Q: What does r²SCAN give for Nb2CoB2 (space group Immm)?
A: The elastic stiffness constant C11 is 427 GPa, the elastic stiffness constant C12 is 149 GPa, the elastic stiffness constant C13 is 174 GPa, the elastic stiffness constant C22 is 472 GPa, the elastic stiffness constant C23 is 141 GPa and the elastic stiffness constant C33 is 514 GPa.

Task: estimate the r²SCAN result for LuRuB2 (space group Pnma).
Answer: elastic stiffness constant C11 352 GPa, elastic stiffness constant C12 83.4 GPa, elastic stiffness constant C13 134 GPa, elastic stiffness constant C22 414 GPa, elastic stiffness constant C23 154 GPa and elastic stiffness constant C33 354 GPa

Task: estimate the r²SCAN result for Ag3Bi3InS8 (space group R-3m).
Answer: elastic stiffness constant C11 106 GPa, elastic stiffness constant C12 51.9 GPa, elastic stiffness constant C13 45.9 GPa, elastic stiffness constant C33 81.9 GPa, elastic stiffness constant C44 14.0 GPa and elastic stiffness constant C14 3.1 GPa

Task: estimate the r²SCAN result for Ca3Mg2Cu2As4 (space group P-3m1).
Answer: elastic stiffness constant C11 143 GPa, elastic stiffness constant C12 42.5 GPa, elastic stiffness constant C13 28.4 GPa, elastic stiffness constant C33 95.0 GPa, elastic stiffness constant C44 40.9 GPa and elastic stiffness constant C14 1.2 GPa

Q: What does r²SCAN give for NiIr (space group C2/m)?
A: The elastic stiffness constant C46 is 22.3 GPa.

Task: estimate the r²SCAN result for Ca2GeP2 (space group Cmc21) (remark: elastically unstable).
Answer: elastic stiffness constant C44 31.0 GPa, elastic stiffness constant C55 32.8 GPa and elastic stiffness constant C66 -22.7 GPa

Q: What does r²SCAN give for Sc3IrGa2 (space group P4/mmm) (remark: elastically unstable)?
A: The elastic stiffness constant C11 is 109 GPa, the elastic stiffness constant C12 is 122 GPa, the elastic stiffness constant C13 is 91.7 GPa, the elastic stiffness constant C33 is 122 GPa, the elastic stiffness constant C44 is 79.1 GPa and the elastic stiffness constant C66 is 78.6 GPa.

Task: estimate the r2SCAN+rVV10 result for Y8ZnTe4S3 (space group R-3m).
Answer: elastic stiffness constant C11 125 GPa, elastic stiffness constant C12 40.2 GPa, elastic stiffness constant C13 54.2 GPa, elastic stiffness constant C33 118 GPa, elastic stiffness constant C44 57.0 GPa and elastic stiffness constant C14 -23.6 GPa